First-principles data

Formula & Symmetry & System & Theory & Largest host-atom relaxation distance [angstrom] \\
\hline
GaAlNP & #160 & neutral P vacancy (V_{P}), 52-atom cell & DFT (PBEsol) & 0.463 \\
Mg2SnSiN4 & #82 & neutral Si self-interstitial (Si_{i}), 32-atom cell & DFT (PBEsol) & 0.731 \\